DFT results

Task: estimate the DFT-r2SCAN result for BaGa<sub>2</sub>GeS<sub>6</sub>(101) surface (P1) (remark: perhaps lowered by a distortion).
Answer: γ<sub>surf</sub> 0.47 J/m2

Task: estimate the r2SCAN+rVV10 result for Br48LuSb15(22-1) surface (Cm, #8).
Answer: γ<sub>surf</sub> 0.18 J/m2

Q: What does DFT-r2SCAN give for LiPd<sub>2</sub>Be(111) surface (Fm-3m)?
A: The γ<sub>surf</sub> is 1.62 J/m2.

Q: What does DFT-r2SCAN give for Ti<sub>8</sub>C<sub>7</sub>(100) surface (Fm-3m)?
A: The γ<sub>surf</sub> is 1.85 J/m2.

Q: What does r2SCAN+U+rVV10 give for CoMn<sub>2</sub>O<sub>4</sub>(001) surface (I4<sub>1</sub>/amd) (remark: may be polar)?
A: The γ<sub>surf</sub> is 1.44 J/m2.

Task: estimate the DFT-r2SCAN result for the (13-3) surface of Mg2CdSe3 (Cc).
Answer: γ<sub>surf</sub> 0.49 J/m2

Task: estimate the DFT-r2SCAN result for Pb<sub>15</sub>MgTe<sub>16</sub>(100) surface (Im-3m).
Answer: γ<sub>surf</sub> 0.22 J/m2

Task: estimate the DFT-r2SCAN result for Pd<sub>5</sub>Te(111) surface (C2/m).
Answer: γ<sub>surf</sub> 1.19 J/m2

Task: estimate the DFT-r2SCAN result for Ti<sub>2</sub>NbMo<sub>2</sub>(0001) surface (R-3m).
Answer: γ<sub>surf</sub> 2.42 J/m2

Task: estimate the r2SCAN+rVV10 result for CaLu<sub>2</sub>O<sub>4</sub>(100) surface (Pnma).
Answer: γ<sub>surf</sub> 1.43 J/m2

Task: estimate the r2SCAN+U+rVV10 result for CrVO4-type VPO<sub>4</sub>(011) surface.
Answer: γ<sub>surf</sub> 1.32 J/m2

Q: What does DFT-r2SCAN give for Hf<sub>2</sub>MnSi<sub>2</sub>(111) surface (P4/mbm)?
A: The γ<sub>surf</sub> is 2.15 J/m2.

Task: estimate the DFT-PBEsol result for the (0001) surface of Sr2Pb(AsO4)2 (R-3m).
Answer: γ<sub>surf</sub> 0.59 J/m2

Task: estimate the r2SCAN+rVV10 result for Bi<sub>2</sub>TeS<sub>2</sub>(11-20) surface (R3m).
Answer: γ<sub>surf</sub> 0.55 J/m2

Task: estimate the DFT-r2SCAN result for the (101) surface of Y7InV8O32 (I-4).
Answer: γ<sub>surf</sub> 1.08 J/m2

Q: What does DFT-r2SCAN give for Sc<sub>5</sub>Te<sub>6</sub>(131) surface (C2/m)?
A: The γ<sub>surf</sub> is 0.37 J/m2.

Q: What does DFT-r2SCAN give for Ca<sub>2</sub>NBr(0001) surface (R-3m)?
A: The γ<sub>surf</sub> is 0.54 J/m2.

Task: estimate the DFT-r2SCAN result for TmPt<sub>2</sub>Si(201) surface (Pnma).
Answer: γ<sub>surf</sub> 1.54 J/m2

Task: estimate the DFT-r2SCAN result for cubic AlSb(110) surface.
Answer: γ<sub>surf</sub> 0.65 J/m2

Task: estimate the r2SCAN+rVV10 result for Nb<sub>2</sub>PdTe<sub>6</sub>(10-11) surface (P-31m) (remark: perhaps lowered by a distortion).
Answer: γ<sub>surf</sub> 0.34 J/m2

Q: What does DFT-r2SCAN give for the (110) surface of Nb3Co3C (Fd-3m)?
A: The γ<sub>surf</sub> is 2.63 J/m2.

Q: What does DFT-r2SCAN give for scheelite-type ScVO<sub>4</sub>(114) surface (I4<sub>1</sub>/a)?
A: The γ<sub>surf</sub> is 0.93 J/m2.

Q: What does DFT-r2SCAN give for SrAg<sub>2</sub>Au(105) surface (I4/mmm)?
A: The γ<sub>surf</sub> is 0.30 J/m2.

Q: What does DFT-r2SCAN give for NaCl-type VH(210) surface?
A: The γ<sub>surf</sub> is 1.69 J/m2.